cotunnite HfO2 in Pnma, Hf-site Te (Te_Hf), sublattice concentration 1/8; LDA (remark: doubtful: it includes the strain energy of another functional's geometry); ΔE_sub: 8.58 eV
RbLiZnO2 in C2/m, Zn-site Au (Au_Zn), sublattice concentration 1/6; PET-OMat-S (machine-learned potential); ΔE_sub: 3.33 eV
TaWMo2Co12 in P-6m2, Mo-site Nb (Nb_Mo), sublattice concentration 1/6; PBEsol; ΔE_sub: -0.52 eV
MgAg2SiS4 in I-42m, Si-site Bi (Bi_Si), sublattice concentration 1/4; rSCAN (remark: doubtful: it includes the strain energy of another functional's geometry); ΔE_sub: 2.70 eV
NbPd12Sn3 in P4/mmm, Sb substituting for Sn (site 2 of 2), 1 in 6; PBEsol; ΔE_sub: 0.70 eV
Ca2LaRuO6 in Pc, Na substituting for Ca (6-fold site), 1 in 8; HSE06 (remark: not the ground state); ΔE_sub: 4.34 eV
NbMoSn4 in I4/mcm, Sn-site Bi (Bi_Sn), sublattice concentration 1/16; optB88-vdW (remark: doubtful: it includes the strain energy of another functional's geometry); ΔE_sub: 0.37 eV
ZrCu2Sn in P6_3/mmc, Zr-site Sc (Sc_Zr), sublattice concentration 1/8; r²SCAN; ΔE_sub: -0.63 eV